Calculated properties

Q: What does PBEsol give for CsRbCa2P2 (space group P4mm) (remark: without LO-TO splitting)?
A: The top optical phonon is 246 cm-1.

Task: estimate the HSE06 result for Li3Fr2Cl5 (space group C2/m) (remark: without LO-TO splitting).
Answer: top optical phonon 384 cm-1